Calculations on Lu$_2$MgTe$_4$ (space group #227) with DFT-HSE06 yield a calculated smallest direct gap of 1.36 eV and a calculated E$_{gap}$ with SO coupling of 1.03 eV.
Calculations on NiF3 (space group R-3) with DFT-r2SCAN yield a density ρ of 4.52 g cm⁻³, an energy relative to competing phases of -109 meV/atom and an atomization energy per atom of 3.77 eV per atom.
With r2SCAN+U, we obtain for Na$_3$Fe$_5$O$_9$ (space group #15) a shear modulus G of 38 GPa and a Young's modulus of 101 GPa.
Calculations on Mo3Mn3B8 (space group Pmm2) with DFT-r2SCAN yield a shear modulus G of 160 GPa and a Young's modulus of 390 GPa.
With DFT-r2SCAN, we obtain for NdMn$_3$V$_4$O$_{12}$ (space group #204) (remark: 4f moments left out) a highest magnetic moment on any atom of 3.60 μB, a magnetization of 1.13 T, an abs(P(E$_F$)) of 100 % and a min(E$_{non}$-FM) − E$_{FM}$ of 13 meV per magnetic atom.
Calculations on AgAsO$_3$ (space group #148) with DFT-HSE06 yield a calculated VBM–CBM gap of 2.17 eV.
Calculations on La3TiO (space group Pm-3m) with DFT-PBEsol yield an atomic volume of 24.5 Å^3/atom.
Calculations on CuAu-I-type GaSb$_{0.5}$As$_{0.5}$ with HSE06+D3 yield a calculated smallest direct gap of 0.77 eV, a calculated E$_{gap}$ with SO coupling of 0.57 eV, a density ρ of 5.63 g cm⁻³ and an energy relative to competing phases of 36 meV/atom. As measured, GaSb0.5As0.5 (alloy, F-43m) has a band gap of 0.81 eV.